First-principles data

Task: estimate the r²SCAN+U shifted to the HSE06 gap result for Mg$_{14}$ZnMnO$_{16}$ (Pmmm, orthorhombic).
Answer: refractive index along the a axis at 589 nm 1.76, b-axis refractive index at 589 nm 1.76 and real part of the refractive index for E ∥ c at 589 nm 1.75

Q: What does r²SCAN+U shifted to the HSE06 gap give for Mn$_{2}$HfTiO$_{6}$ (R3, rhombohedral)?
A: The index of refraction at 589 nm for light polarized perpendicular to the c-axis is 2.25 and the real part of the refractive index for E ∥ c at 589 nm is 2.18.

Task: estimate the r²SCAN+U shifted to the HSE06 gap result for MnCrTeO6 (C2/c).
Answer: refractive index (589 nm, 31° from c) 1.92, refractive index n at 28° from [100] (λ = 589 nm) 2.53 and b-axis refractive index at 589 nm 2.46

Q: What does r²SCAN+U shifted to the HSE06 gap give for PbCrSbO$_{6}$ (P$\bar{3}$1c, trigonal)?
A: The index of refraction at 589 nm for light polarized perpendicular to the c-axis is 2.51 and the real part of the refractive index for E ∥ c at 589 nm is 2.50.

Q: What does r²SCAN shifted to the HSE06 gap give for adolfpateraite (KUO$_{2}$(SO$_{4}$)(OH)·H$_{2}$O)?
A: The refractive index (589 nm, 30° from c) is 1.64, the b-axis refractive index at 589 nm is 1.70 and the refractive index n at 12° from [100] (λ = 589 nm) is 1.76.

Task: estimate the r²SCAN+rVV10 shifted to the HSE06 gap result for C$_{5}$H$_{5}$Cl$_{2}$N$_{3}$ (Iba2, orthorhombic).
Answer: refractive index along the a axis at 589 nm 1.96, b-axis refractive index at 589 nm 1.92 and real part of the refractive index for E ∥ c at 589 nm 1.94

Task: estimate the r²SCAN shifted to the HSE06 gap result for Ra$_{2}$SrNpO$_{6}$ (P2$_{1}$/c, monoclinic).
Answer: b-axis refractive index at 589 nm 1.97, refractive index at 589 nm nearly normal to the ab plane 1.97 and refractive index n at 7° from [100] (λ = 589 nm) 1.98

Task: estimate the r²SCAN+rVV10 shifted to the HSE06 gap result for Hg$_{3}$HfSe$_{2}$Cl$_{6}$ (P$\bar{3}$m1, trigonal).
Answer: index of refraction at 589 nm for light polarized perpendicular to the c-axis 2.23 and real part of the refractive index for E ∥ c at 589 nm 2.13

Q: What does r²SCAN shifted to the HSE06 gap + SOC give for CsPbSeF (R$\bar{3}$m, rhombohedral)?
A: The index of refraction at 589 nm for light polarized perpendicular to the c-axis is 2.77 and the real part of the refractive index for E ∥ c at 589 nm is 2.34.

Task: estimate the r²SCAN shifted to the HSE06 gap result for Cs$_{2}$Am(AsO$_{4}$)$_{2}$ (I4$_{1}$/amd, tetragonal).
Answer: index of refraction at 589 nm for light polarized perpendicular to the c-axis 2.06 and real part of the refractive index for E ∥ c at 589 nm 2.59

Task: estimate the r²SCAN shifted to the HSE06 gap result for Ce$_{2}$NpHfN$_{6}$ (P2$_{1}$/c, monoclinic).
Answer: refractive index at 589 nm nearly normal to the ab plane 4.12, b-axis refractive index at 589 nm 4.26 and refractive index n at 6° from [100] (λ = 589 nm) 4.41

Q: What does r²SCAN+rVV10 shifted to the HSE06 gap give for KPuS2 (R-3m)?
A: The index of refraction at 589 nm for light polarized perpendicular to the c-axis is 2.62 and the real part of the refractive index for E ∥ c at 589 nm is 2.14.

Task: estimate the r²SCAN shifted to the HSE06 gap result for K$_{2}$Rh$_{2}$GeO$_{6}$ (C2/m, monoclinic).
Answer: n(589 nm, E ⊥ ab) 1.93, b-axis refractive index at 589 nm 2.21 and refractive index along the a axis at 589 nm 2.21

Q: What does r²SCAN shifted to the HSE06 gap give for CsNpO4 (P4/mmm)?
A: The index of refraction at 589 nm for light polarized perpendicular to the c-axis is 2.37 and the real part of the refractive index for E ∥ c at 589 nm is 2.05.

Q: What does r²SCAN shifted to the HSE06 gap give for Na$_{2}$Ti(PO$_{4}$)$_{2}$ (P$\bar{3}$, trigonal)?
A: The index of refraction at 589 nm for light polarized perpendicular to the c-axis is 1.75 and the real part of the refractive index for E ∥ c at 589 nm is 1.74.

Q: What does r²SCAN shifted to the HSE06 gap give for CaSF (Cmce, orthorhombic)?
A: The refractive index along the a axis at 589 nm is 1.86, the b-axis refractive index at 589 nm is 2.20 and the real part of the refractive index for E ∥ c at 589 nm is 2.21.